DFT results

Fe₅MnPd₄ in Cmmm / PBEsol / density of states within about 0.2 eV of the Fermi level: 0.898 states/eV per atom / spin polarisation near the Fermi level: -49.93 % / largest spin moment on one atom: 3.274 μB
Cu₃AuSn₆ in R3̄m / vdW-DF2 / density of states within about 0.2 eV of the Fermi level: 0.434 states/eV per atom
ScRhPtSn in I-4m2, +4.5% biaxial strain in the (110) plane, other dimensions held / vdW-DF-cx / density of states within about 0.2 eV of the Fermi level: 0.570 states/eV per atom / mean Fermi velocity: 2.523 10⁵ m/s
ZrTi₂Se₆ in C2/m, -1% biaxial strain in the (001) plane / rev-vdW-DF2 / density of states within about 0.2 eV of the Fermi level: 0.240 states/eV per atom / energy relative to the unstrained cell: 0.973 meV/atom / mean in-plane stress, positive in tension: -0.589 GPa
Au3Cu in Pm-3m, +2% biaxial strain in the (111) plane, other dimensions held / optB88-vdW (remark: doubtful) / density of states within about 0.2 eV of the Fermi level: 0.330 states/eV per atom / mean Fermi velocity: 8.769 10⁵ m/s
Ti₅Al in Cmmm, +1.6% biaxial strain in the (001) plane, other dimensions held / PBEsol (remark: doubtful: the average over energy may be far from the value at the Fermi level itself, and can even change the other way) / density of states within about 0.2 eV of the Fermi level: 1.303 states/eV per atom
Fe₄Pt₄Ni in I4/mmm / HSE06 / density of states within about 0.2 eV of the Fermi level: 0.439 states/eV per atom / spin polarisation near the Fermi level: -48.28 % / largest spin moment on one atom: 3.461 μB
GeSn5C2 in Pm / HSE06 (remark: doubtful: the k-mesh, or the interpolation on it, may be too coarse) / density of states within about 0.2 eV of the Fermi level: 0.350 states/eV per atom
SnWS₂Se₂ in Pm, at 4 GPa / SCAN+rVV10 / density of states within about 0.2 eV of the Fermi level: 0.226 states/eV per atom
Pd₂Pt₂Al in I4/mmm, +3% uniaxial strain along [100], other dimensions held / MS-PBEl / density of states within about 0.2 eV of the Fermi level: 1.021 states/eV per atom
A15 Mo₃Si in Pm3̄n, -4.5% uniaxial strain along [001] / LDA (remark: doubtful) / density of states within about 0.2 eV of the Fermi level: 0.497 states/eV per atom
TiCrIr6 in P-6m2 / LDA / density of states within about 0.2 eV of the Fermi level: 0.537 states/eV per atom
Mg3Pt2Sn4 in C2/m / TPSS / density of states within about 0.2 eV of the Fermi level: 0.360 states/eV per atom
MgSn₄Se₅ in R3̄m / PBEsol / density of states within about 0.2 eV of the Fermi level: 0.038 states/eV per atom
CoAgCu2 in P2/m / LDA / density of states within about 0.2 eV of the Fermi level: 0.785 states/eV per atom / mean Fermi velocity: 3.217 10⁵ m/s / spin polarisation near the Fermi level: -57.82 % / largest spin moment on one atom: 1.332 μB
Ba₂GaSe in Cmcm, +3% shear strain between [100] and [001] / LDA / density of states within about 0.2 eV of the Fermi level: 0.640 states/eV per atom
YMn₂Al₂ in I4/mmm / r²SCAN (remark: not the ground state) / density of states within about 0.2 eV of the Fermi level: 0.613 states/eV per atom / spin polarisation near the Fermi level: -15.23 % / largest spin moment on one atom: 3.683 μB
CuAg₂O in C2/m / r²SCAN / density of states within about 0.2 eV of the Fermi level: 0.241 states/eV per atom
MgMnSi in P4/nmm / PBEsol / density of states within about 0.2 eV of the Fermi level: 0.520 states/eV per atom / spin polarisation near the Fermi level: -7.12 % / shear modulus (Hill average): 56.71 GPa / Young's modulus (Hill average): 143.5 GPa / elastic constant C11: 163.7 GPa / elastic constant C12: 90.84 GPa
Nb₃Co in P4/mmm / AM05 / density of states within about 0.2 eV of the Fermi level: 0.920 states/eV per atom / mean Fermi velocity: 3.637 10⁵ m/s / spin polarisation near the Fermi level: 11.78 % / largest spin moment on one atom: 0.872 μB
Nb₂Ru₅ in R3̄m / HSE06 / density of states within about 0.2 eV of the Fermi level: 0.981 states/eV per atom
ZnGeSe in P3m1 / r2SCAN+rVV10 / density of states within about 0.2 eV of the Fermi level: 0.301 states/eV per atom / mean Fermi velocity: 8.459 10⁵ m/s
Ba₂LuWO₆ in Fm3̄m / r²SCAN / density of states within about 0.2 eV of the Fermi level: 0.308 states/eV per atom
Cd₄SnS₃Te₂ in R3m / optB88-vdW / density of states within about 0.2 eV of the Fermi level: 0.182 states/eV per atom
Au₂Ag₆Bi in Immm, at 3 GPa / AM05 (remark: doubtful: the k-mesh, or the interpolation on it, may be too coarse) / density of states within about 0.2 eV of the Fermi level: 0.251 states/eV per atom
Ce₂GeCl₂ in P3̄m1, at 8 GPa / MS1 / density of states within about 0.2 eV of the Fermi level: 0.842 states/eV per atom / spin polarisation near the Fermi level: 91.73 % / largest spin moment on one atom: 0.861 μB
ScRhIn₅ in P4/mmm / HSE06 / density of states within about 0.2 eV of the Fermi level: 0.248 states/eV per atom
PtZn in Pmmn / HISS / density of states within about 0.2 eV of the Fermi level: 0.249 states/eV per atom / mean Fermi velocity: 10.52 10⁵ m/s
CrSbBi in C2/m / TM / density of states within about 0.2 eV of the Fermi level: 0.654 states/eV per atom
Tl₃GaAlSb₅ in Imm2, -1.6% biaxial strain in the (010) plane / PBEsol / density of states within about 0.2 eV of the Fermi level: 0.066 states/eV per atom / energy relative to the unstrained cell: 3.909 meV/atom / mean in-plane stress, positive in tension: -1.190 GPa
Ti₂NbSiGe₅ in C2, at 2 GPa / MS-PBEl / density of states within about 0.2 eV of the Fermi level: 0.319 states/eV per atom
Hf₃SiO in Cmcm, +2.25% shear strain between [100] and [010] / PBEsol / density of states within about 0.2 eV of the Fermi level: 0.308 states/eV per atom / energy relative to the unstrained cell: 3.212 meV/atom / shear stress: 2.958 GPa